Calculated properties

| formula | system | theory | remark | result |
|---|---|---|---|---|
| outward diffusion of F at the Sc-terminated ScSi(010) surface | axes c < a < b, 1.7 F atoms/nm², from its most stable site 2.15 to 4.3 Å deep to that up to 2.15 Å deep | rev-vdW-DF2 + harmonic transition-state theory | not checked against measurements | log10 of the rate constant in s⁻¹ (200 °C) -5.5; log10 of the rate constant in s⁻¹ (300 °C) -2.3; log10 of the rate constant in s⁻¹ (400 °C) 0.0 |
| glassy ZrSiO₄ | reaction Zr-O + NH3 → Zr-NH2 + H-O of one molecule with one Zr-O bond, at one 2.19 Å bond picked as typical, with the attacked Zr bonded to 7 O, and the leaving O to 1 Si and 2 Zr at angles of 102° and 105° to the bond | transition-state theory on r²SCAN+rVV10 | not checked against measurements; a learned potential made the glass; other bonds change too; the search is unsure in glasses with a metal; includes the molecule's move from another atom, where it may react more easily; leaves out any barrier to the bond's final parting; no tunnelling or back reaction | log10 of the rate constant in s⁻¹ (once the molecule is beside the bond, 400 °C) 2.1; log10 of the rate constant in s⁻¹ (once the molecule is beside the bond, 900 °C) 6.8 |
| glassy HfAl₂O₅ | reaction Hf-O + NH3 → Hf-NH2 + H-O of one molecule with one Hf-O bond, at one 3.89 Å bond picked for a low transition state, with the attacked Hf bonded to 6 O, and the leaving O to 1 Al and 2 Hf at angles of 64°, 67° and 134° to the bond | transition-state theory on r²SCAN+rVV10 | not checked against measurements; a learned potential made the glass; other bonds change too; may be several orders of magnitude too high; the search is unsure in glasses with a metal; the attacked bond doesn't fully break; a higher saddle may lie on the way; no tunnelling or back reaction | log10 of the rate constant in s⁻¹ (once the molecule is beside the bond, 25 °C) 7.1 |
| inward diffusion of F at the Mo(111) surface | 1.9 F atoms/nm², from its most stable site up to 2.15 Å deep to that 2.15 to 4.3 Å deep | RPBE + harmonic transition-state theory on rescaled rev-vdW-DF2 geometries and vibrations | not checked against measurements | log10 of the rate constant in s⁻¹ (200 °C) 4.7; log10 of the rate constant in s⁻¹ (300 °C) 6.0; log10 of the rate constant in s⁻¹ (400 °C) 7.0 |
| glassy Hf₂Si₂O₅N₂ | reaction Si-N + H2 → Si-H + H-N of one molecule with one Si-N bond, at one 1.69 Å bond picked as typical, with the attacked Si bonded to 2 O and 2 N, and the leaving N to 3 Si at angles of 120° and 151° to the bond | transition-state theory on r²SCAN+rVV10 | not checked against measurements; a learned potential made the glass; other bonds change too; may be several orders of magnitude too high; the search is unsure in glasses with a metal; the attacked bond doesn't fully break; no tunnelling or back reaction | log10 of the rate constant in s⁻¹ (once the molecule is beside the bond, 25 °C) -38.3; log10 of the rate per bond in s⁻¹ (in equilibrium with the gas at 1 bar, 25 °C) -39.4 |
| glassy WO₃ | reaction W-O + HF → W-F + H-O of one molecule with one W-O bond, at one 1.94 Å bond picked as typical, with the attacked W bonded to 6 O, and the leaving O to 2 W at an angle of 121° to the bond | transition-state theory on r²SCAN+rVV10 | not checked against measurements; a learned potential made the glass; its cells are open ones, with large voids; the search is unsure in glasses with a metal; the attacked bond doesn't fully break; no tunnelling or back reaction | log10 of the rate constant in s⁻¹ (once the molecule is beside the bond, 400 °C) 4.8; log10 of the rate per bond in s⁻¹ (in equilibrium with the gas at 1 bar, 400 °C) 0.8; log10 of the rate constant in s⁻¹ (once the molecule is beside the bond, 900 °C) 7.6; log10 of the rate per bond in s⁻¹ (in equilibrium with the gas at 1 bar, 900 °C) 2.8 |
| near-surface diffusion of F deeper into Si/Ti-terminated Ti₅Si₃(0001) | the most weakly bound atom of an adsorbed layer of 10.4 F atoms/nm² (5 per cell), with the others left on the surface, from its most stable site on the surface to that up to 2.15 Å deep | RPBE + harmonic transition-state theory on rescaled rev-vdW-DF2 geometries and vibrations | not checked against measurements; metastable, as a structure with one of the layer's atoms under the surface lies lower | log10 of the rate constant in s⁻¹ (200 °C) 3.0; log10 of the rate constant in s⁻¹ (300 °C) 4.7; log10 of the rate constant in s⁻¹ (400 °C) 5.9 |
| O in-diffusion at Si-terminated NbSi₂(101̄2) | 1.0 O atoms/nm², from its most stable site on the surface to that up to 2.15 Å deep | rev-vdW-DF2 + harmonic transition-state theory | not checked against measurements; the saddle leads to a state with a displaced host atom | log10 of the rate constant in s⁻¹ (200 °C) -11.1; log10 of the rate constant in s⁻¹ (300 °C) -7.0; log10 of the rate constant in s⁻¹ (400 °C) -4.0 |
| outward diffusion of N at the Al-terminated Al3Ta(110) surface | the most weakly bound atom of an adsorbed layer of 4.3 N atoms/nm² (3 per cell), with the others left on the surface, from its most stable site up to 2.15 Å deep to that on the surface | RPBE + harmonic transition-state theory on rescaled rev-vdW-DF2 geometries and vibrations | not checked against measurements | log10 of the rate constant in s⁻¹ (200 °C) 2.6; log10 of the rate constant in s⁻¹ (300 °C) 4.4; log10 of the rate constant in s⁻¹ (400 °C) 5.7 |
| N diffusing outward at the Ru(101̄1) surface | the most weakly bound atom of an adsorbed layer of 10.6 N atoms/nm² (7 per cell), with the others left on the surface, from its most stable site 2.15 to 4.3 Å deep to that up to 2.15 Å deep | RPBE + harmonic transition-state theory on rescaled rev-vdW-DF2 geometries and vibrations | not checked against measurements | log10 of the rate constant in s⁻¹ (200 °C) 5.8; log10 of the rate constant in s⁻¹ (300 °C) 7.1; log10 of the rate constant in s⁻¹ (400 °C) 7.9 |
| F in-diffusion at Si-terminated ZrSi₂(021) | axes c < a < b, the most weakly bound atom of an adsorbed layer of 9.8 F atoms/nm² (6 per cell), with the others left on the surface, from its most stable site on the surface to that up to 2.58 Å deep | r²SCAN+rVV10 + harmonic transition-state theory on rescaled rev-vdW-DF2 geometries and vibrations | not checked against measurements; a whole plane shifted sideways, so it may depend on the slab's size; the saddle leads to a state with another adatom moved | log10 of the rate constant in s⁻¹ (200 °C) -32.8; log10 of the rate constant in s⁻¹ (300 °C) -24.9; log10 of the rate constant in s⁻¹ (400 °C) -19.4 |
| organosilicate glass (SiCOH) with CH2 as a quarter of its bridges (modelled as Si32C16O48H32) | reaction Si-O + H2S → Si-SH + H-O of one molecule with one Si-O bond, at one 1.63 Å bond picked as typical, with the attacked Si bonded to 4 O, and the leaving O to 2 Si at an angle of 144° to the bond | transition-state theory on r²SCAN+rVV10 | not checked against measurements; the glass is a bond-switching model; may be several orders of magnitude too high; no tunnelling or back reaction | log10 of the rate constant in s⁻¹ (once the molecule is beside the bond, 25 °C) -35.8; log10 of the rate per bond in s⁻¹ (in equilibrium with the gas at 1 bar, 25 °C) -35.8 |
| O diffusion into the Pt(111) surface | the most weakly bound atom of an adsorbed layer of 14.8 O atoms/nm² (7 per cell), with the others left on the surface, from its most stable site up to 2.15 Å deep to that 2.15 to 4.3 Å deep | r²SCAN+rVV10 + harmonic transition-state theory on rescaled rev-vdW-DF2 geometries and vibrations | not checked against measurements; a host atom moved far off its site; metastable, as a structure with a displaced host atom lies lower; the saddle leads to a state with a displaced host atom | log10 of the rate constant in s⁻¹ (200 °C) -6.8; log10 of the rate constant in s⁻¹ (300 °C) -3.3; log10 of the rate constant in s⁻¹ (400 °C) -0.8 |
| glassy ZnSnO₃ | reaction Sn-O + NH3 → Sn-NH2 + H-O of one molecule with one Sn-O bond, at one 2.04 Å bond picked as typical, with the attacked Sn bonded to 6 O, and the leaving O to 2 Sn and 1 Zn at angles of 127° and 128° to the bond | transition-state theory on r²SCAN+rVV10 | not checked against measurements; a learned potential made the glass; other bonds change too; may be several orders of magnitude too high; the search is unsure in glasses with a metal; includes the molecule's move from another atom, where it may react more easily; rough, as the saddle's unstable mode wasn't resolved; a higher saddle may lie on the way; no tunnelling or back reaction | log10 of the rate constant in s⁻¹ (once the molecule is beside the bond, 25 °C) -6.3 |
| inward diffusion of N at the Al-terminated θ-CuAl2(001) surface | the most weakly bound atom of an adsorbed layer of 5.5 N atoms/nm² (4 per cell), with the others left on the surface, from its most stable site up to 2.15 Å deep to that 2.15 to 5 Å deep | rev-vdW-DF2 + harmonic transition-state theory | not checked against measurements; a whole plane shifted sideways, so it may depend on the slab's size | log10 of the rate constant in s⁻¹ (200 °C) 3.1; log10 of the rate constant in s⁻¹ (300 °C) 4.9; log10 of the rate constant in s⁻¹ (400 °C) 6.1 |
| glassy GeSe₂ | reaction Se-Se + HCl → Se-Cl + H-Se of one molecule with one Se-Se bond, at one 2.4 Å bond picked for a low transition state, with the attacked Se bonded to 1 Ge and 1 Se, and the leaving Se to 1 Ge and 1 Se at an angle of 94° to the bond | transition-state theory on r²SCAN+rVV10 | not checked against measurements; a learned potential made the glass; may be several orders of magnitude too high; the highest of 2 saddles; rough, as the saddle's unstable mode wasn't resolved; no tunnelling or back reaction | log10 of the rate constant in s⁻¹ (once the molecule is beside the bond, 25 °C) -7.5; log10 of the rate per bond in s⁻¹ (in equilibrium with the gas at 1 bar, 25 °C) -17.7 |
| BPSG with an atomic ratio B:P:Si = 3:2:14 (modeled as Si₂₈B₆P₄O₇₅) | reaction B-O + CH3OH → B-OCH3 + H-O of one molecule with one B-O bond, at one 1.35 Å bond picked for a low product, with the attacked B bonded to 3 O, and the leaving O to 1 B and 1 Si at an angle of 155° to the bond | transition-state theory on r²SCAN+rVV10 | not checked against measurements; the glass is a bond-switching model; may be several orders of magnitude too high; a higher saddle may lie on the way; no tunnelling or back reaction | log10 of the rate constant in s⁻¹ (once the molecule is beside the bond, 25 °C) -11.0; log10 of the rate per bond in s⁻¹ (in equilibrium with the gas at 1 bar, 25 °C) -11.1 |
| inward diffusion of C at the W(100) surface | 1.2 C atoms/nm², from its most stable site on the surface to that up to 2.15 Å deep | rev-vdW-DF2 + harmonic transition-state theory | this method missed its lab check | log10 of the rate constant in s⁻¹ (200 °C) -15.2; log10 of the rate constant in s⁻¹ (300 °C) -10.2; log10 of the rate constant in s⁻¹ (400 °C) -6.7 |
| amorphous InGaZnO4 | reaction Ga-O + H2O → Ga-OH + H-O of one molecule with one Ga-O bond, at one 1.87 Å bond picked as typical, with the attacked Ga bonded to 5 O, and the leaving O to 1 Ga, 2 Zn and 1 In at angles of 103°, 106° and 131° to the bond | transition-state theory on r²SCAN+rVV10 | not checked against measurements; a learned potential made the glass; other bonds change too; the search is unsure in glasses with a metal; includes the molecule's move from another atom, where it may react more easily; rough, as the saddle's unstable mode wasn't resolved; the attacked bond doesn't fully break; no tunnelling or back reaction | log10 of the rate constant in s⁻¹ (once the molecule is beside the bond, 400 °C) 3.5; log10 of the rate constant in s⁻¹ (once the molecule is beside the bond, 900 °C) 7.3 |
| glassy HfSiO₄ | reaction Hf-O + H2S → Hf-SH + H-O of one molecule with one Hf-O bond, at one 2.09 Å bond picked for a low transition state, with the attacked Hf bonded to 6 O, and the leaving O to 3 Hf at angles of 97° and 151° to the bond | transition-state theory on r²SCAN+rVV10 | not checked against measurements; a learned potential made the glass; other bonds change too; the search is unsure in glasses with a metal; the attacked bond doesn't fully break; no tunnelling or back reaction | log10 of the rate constant in s⁻¹ (once the molecule is beside the bond, 400 °C) 7.6; log10 of the rate per bond in s⁻¹ (in equilibrium with the gas at 1 bar, 400 °C) 6.3; log10 of the rate constant in s⁻¹ (once the molecule is beside the bond, 900 °C) 10.1; log10 of the rate per bond in s⁻¹ (in equilibrium with the gas at 1 bar, 900 °C) 5.8 |
| glassy LaAlO₃ | reaction La-O + CH3OH → La-OCH3 + H-O of one molecule with one La-O bond, at one 2.33 Å bond picked as typical, with the attacked La bonded to 7 O, and the leaving O to 1 Al and 2 La at angles of 98° and 131° to the bond | transition-state theory on r²SCAN+rVV10 | not checked against measurements; a learned potential made the glass; other bonds change too; the search is unsure in glasses with a metal; the attacked bond doesn't fully break; a higher saddle may lie on the way; no tunnelling or back reaction | log10 of the rate constant in s⁻¹ (once the molecule is beside the bond, 400 °C) 6.3; log10 of the rate constant in s⁻¹ (once the molecule is beside the bond, 900 °C) 9.1 |
| outward diffusion of C at the TiN(100) surface | 1.4 C atoms/nm², from its most stable site up to 2.15 Å deep to that on the surface | r²SCAN+rVV10 + harmonic transition-state theory on rescaled rev-vdW-DF2 geometries and vibrations | not checked against measurements; a host atom moved far off its site | log10 of the rate constant in s⁻¹ (200 °C) -0.2; log10 of the rate constant in s⁻¹ (300 °C) 2.2; log10 of the rate constant in s⁻¹ (400 °C) 3.8 |
| H-containing amorphous SiBCN (8 at.% H, simulated as Si₂₈B₂₄N₅₄C₈H₁₀) | reaction B-N + HBr → B-Br + H-N of one molecule with one B-N bond, at one 1.43 Å bond picked as typical, with the attacked B bonded to 2 N and 1 C, and the leaving N to 2 B and 1 Si at angles of 107° and 120° to the bond | transition-state theory on r²SCAN+rVV10 | not checked against measurements; the glass is a bond-switching model; this glass's gap and easiest reactions may be those of defects; may be several orders of magnitude too high; the highest of 2 saddles; the attacked bond doesn't fully break; no tunnelling or back reaction | log10 of the rate constant in s⁻¹ (once the molecule is beside the bond, 25 °C) -38.6; log10 of the rate per bond in s⁻¹ (in equilibrium with the gas at 1 bar, 25 °C) -38.6 |
| near-surface diffusion of N deeper into Al/Ni-terminated NiAl(110) | the most weakly bound atom of an adsorbed layer of 5.7 N atoms/nm² (4 per cell), with the others left on the surface, from its most stable site up to 2.15 Å deep to that 2.15 to 4.3 Å deep | rev-vdW-DF2 + harmonic transition-state theory | not checked against measurements | log10 of the rate constant in s⁻¹ (200 °C) 12.3; log10 of the rate constant in s⁻¹ (300 °C) 12.4; log10 of the rate constant in s⁻¹ (400 °C) 12.5 |
| outward N diffusion at the (111) surface of ferromagnetic Ni | the most weakly bound atom of an adsorbed layer of 4.2 N atoms/nm² (2 per cell), with the others left on the surface, from its most stable site up to 2.15 Å deep to that on the surface | BEEF-vdW + harmonic transition-state theory on rescaled rev-vdW-DF2 geometries and vibrations | not checked against measurements; the saddle leads to a state with another adatom moved | log10 of the rate constant in s⁻¹ (200 °C) 8.6; log10 of the rate constant in s⁻¹ (300 °C) 9.4; log10 of the rate constant in s⁻¹ (400 °C) 9.9 |
| glassy Na₂Si₂O₅ | reaction Si-O + HF → Si-F + H-O of one molecule with one Si-O bond, at one 1.61 Å bond picked as typical, with the attacked Si bonded to 4 O, and the leaving O to 2 Si at an angle of 162° to the bond | transition-state theory on r²SCAN+rVV10 | not checked against measurements; a learned potential made the glass; other bonds change too; may be several orders of magnitude too high; the search is unsure in glasses with a metal; includes the molecule's move from another atom, where it may react more easily; leaves out any barrier to the bond's final parting; a higher saddle may lie on the way; no tunnelling or back reaction | log10 of the rate constant in s⁻¹ (once the molecule is beside the bond, 25 °C) -3.4 |
| near-surface diffusion of P deeper into Al/Ir-terminated IrAl(110) | 2.0 P atoms/nm², from its most stable site on the surface to that 2.15 to 4.3 Å deep | BEEF-vdW + harmonic transition-state theory on rescaled rev-vdW-DF2 geometries and vibrations | not checked against measurements; a whole plane shifted sideways, so it may depend on the slab's size; a lower route may have been missed; rough, as the saddle is mainly a motion of other atoms; the saddle leads to a state with a displaced host atom | log10 of the rate constant in s⁻¹ (200 °C) -50.6; log10 of the rate constant in s⁻¹ (300 °C) -39.6; log10 of the rate constant in s⁻¹ (400 °C) -31.8 |